DFT results

1. cubic magnesium nitride, Mg vacancy hopping, ion charge: 2, path: the easiest: r2SCAN on a learned potential's paths activation barrier for hopping 0.87 eV